Simulation summary

| Crystal | Space group | Method | Result |
|---|---|---|---|
| HgC2NH2I2 | P-1, triclinic | r²SCAN+rVV10 | mean Bader basin volume (Hg) 25.7 Å³; mean Bader basin volume (C) 9.9 Å³; mean Bader basin volume (N) 14.1 Å³; mean Bader basin volume (H) 6.5 Å³; mean Bader basin volume (I) 48.9 Å³ |
| Li3Ag3ZnF8 | R-3m, rhombohedral | r²SCAN | mean Bader basin volume (Li) 2.9 Å³; mean Bader basin volume (Ag) 17.5 Å³; mean Bader basin volume (Zn) 8.1 Å³; mean Bader basin volume (F) 13.2 Å³ |
| Cs3RbCd2Sn2 | Pm | r²SCAN | mean Bader basin volume (Cs) 45.1 Å³; mean Bader basin volume (Rb) 35.5 Å³; mean Bader basin volume (Cd) 40.7 Å³; mean Bader basin volume (Sn) 56.6 Å³ |
| RbV2AsO8 | P-3 | r²SCAN | mean Bader basin volume (Rb) 25.8 Å³; mean Bader basin volume (V) 7.7 Å³; mean Bader basin volume (As) 5.6 Å³; mean Bader basin volume (O) 16.1 Å³ |
| Ba3Au4Zn2Al2 | P-3m1, trigonal | r²SCAN | mean Bader basin volume (Ba) 28.1 Å³; mean Bader basin volume (Au) 36.0 Å³; mean Bader basin volume (Zn) 21.4 Å³; mean Bader basin volume (Al) 13.4 Å³ |
| SrCeZn4 | Imm2, orthorhombic | r²SCAN | mean Bader basin volume (Sr) 19.4 Å³; mean Bader basin volume (Ce) 24.1 Å³; mean Bader basin volume (Zn) 22.8 Å³ |
| Cs2HgI | Cmcm | r²SCAN+rVV10 | mean Bader basin volume (Cs) 46.1 Å³; mean Bader basin volume (Hg) 51.1 Å³; mean Bader basin volume (I) 63.3 Å³ |
| MnTi2S4 | R3m, rhombohedral | r²SCAN | mean Bader basin volume (Mn) 13.6 Å³; mean Bader basin volume (Ti) 9.7 Å³; mean Bader basin volume (S) 25.3 Å³ |
| KLaSiSe4 | P21, monoclinic | r²SCAN+rVV10 | mean Bader basin volume (K) 22.1 Å³; mean Bader basin volume (La) 22.0 Å³; mean Bader basin volume (Si) 7.8 Å³; mean Bader basin volume (Se) 37.3 Å³ |
| CaPdP | Pmc21, orthorhombic | r²SCAN | mean Bader basin volume (Ca) 13.5 Å³; mean Bader basin volume (Pd) 22.7 Å³; mean Bader basin volume (P) 23.3 Å³ |
| V2Rh3Pt4 | C2/m | r²SCAN | mean Bader basin volume (V) 9.1 Å³; mean Bader basin volume (Rh) 14.4 Å³; mean Bader basin volume (Pt) 16.7 Å³ |
| SrLa3In2 | Pmm2, orthorhombic | r²SCAN | mean Bader basin volume (Sr) 23.0 Å³; mean Bader basin volume (La) 29.5 Å³; mean Bader basin volume (In) 46.1 Å³ |